DFT results

[HISS] monoclinic HfO₂ (P2₁/c, no. 14), C_O–Hᵢ complex, on the O site with 4 Hf neighbours at a mean 2.20 Å, net spin 1 μB at charge -2 and 0 μB at charge -3 (remark: one charge is never the lowest (negative U); the pair isn't bound at some charges; the host also self-traps holes; such values missed their lab check): vertical emission energy for radiative hole capture at charge state -3 = 2.83 eV, vertical optical ionization energy, hole to the valence band, initial charge state -2 = 4.91 eV